DFT results

formula & space group & case & method & remark & result \\
\hline
O vacancy close to the Si(001)/HfSiO4 interface & - & 5.7 Å into the amorphous HfSiO4 from interface 2, the lower (001) face of Si against HfSiO4, at a site bonded to 2 Si & DFT-HSE06 & one site in one model; one charge is only metastable; not converged with the cell's size; a lower structure may be missing; this method missed its lab check & ε(+2/0) − E_VBM, Si -0.12 eV; EC − Et (+2/0, Si) 1.25 eV; ε(+2/0) − E_VBM, a-HfSiO4 3.07 eV; E_CBM(a-HfSiO4) − ε(+2/0) 2.83 eV \\
gaseous B(CF3)Cl2 & - & name: dichloro(trifluoromethyl)borane & B2GP-PLYP-D3(BJ)//ωB97X-D3(BJ) & - & VIE 12.22 eV; adiabatic ionization energy (AIE) 11.20 eV \\
am-SiO2 with a surface OH concentration of 4.1 per nm² & - & C atom (in C3H10N, which has no bond to the surface; bonded to 3 H and N; one of 3 alike) of reacted NMe3 (turned into C3H10N (with H from the slab, with no bond to the surface)), coverage 0.69 per nm² & r2SCAN ΔSCF on r2SCAN+rVV10 geometries & not checked against measurements; one small patch, and a learned potential made the glass; the surface is metastable, as it has a lower form; other products may be lower & core-level C 1s binding-energy shift (relative to C bonded to 3 H and N in gaseous NMe3) 0.95 eV; initial-state part of the C 1s shift (relative to C bonded to 3 H and N in gaseous NMe3) 1.60 eV; final-state (screening) part of the C 1s shift (relative to C bonded to 3 H and N in gaseous NMe3) -0.65 eV \\
ZnO & P63mc, No. 186 & In_Zn at the PSF on the (11-20) plane, with a shift of 1/2[1-101], charge +1 & PBEsol on r2SCAN geometries & not checked against measurements & segregation energy at the site closest to the fault plane (negative = bound) -0.036 eV \\
Ta_2 on unpassivated Si(100) p(2×2) (buckled-dimer reconstruction) & - & lowest form found, unreacted with the surface & r2SCAN+rVV10 & this method missed its lab check; may include a change of the surface itself; rests on an intact structure that is metastable against reacting with the surface & energy released per atom when isolated adatoms aggregate into the cluster (positive if exothermic) -0.20 eV; energy required to detach a single atom from the cluster onto the bare surface as an isolated adatom -0.40 eV; E_form per atom (vs. bulk metal) 1.64 eV; Eb = (E_slab + n E_atom − E_cluster/slab)/n 6.66 eV \\
isolated slab with 2 metal-atom layers built from bulk non-polar Pbcn HfO2 in the (001) orientation & - & indexed on a 4.9 × 5.7 × 5.2 Å cell, bare & LDA on r2SCAN+rVV10 geometries & not checked against measurements & E_rel of the parent crystal (reference: bulk monoclinic P21/c) 184.9 meV per cation \\
amorphous TiO2 film surface with an areal OH density of 4.1/nm² & - & dicarbonyl(methylcyclopentadienyl)(nitrosyl)molybdenum adsorbed, 1.46 nm² cell & transition-state theory on ωB97M-V//r2SCAN+rVV10 & not checked against measurements; one patch of a glass that a learned potential made & Arrhenius Ea for molecular desorption at 250 °C 1.03 eV; log10 of the molecular desorption rate constant in s⁻¹ at 150 °C 5.9; log10 of the molecular desorption rate constant in s⁻¹ at 250 °C 8.3; log10 of the molecular desorption rate constant in s⁻¹ at 350 °C 9.9; log10 of the molecular desorption rate constant in s⁻¹ at 450 °C 11.0 \\
CFCl2⁺ formation from gaseous CHFCl2⁺ by neutral loss of H & - & - & ωB97M-V//ωB97X-D3(BJ) & not checked against measurements & 0 K dissociation energy 0.96 eV \\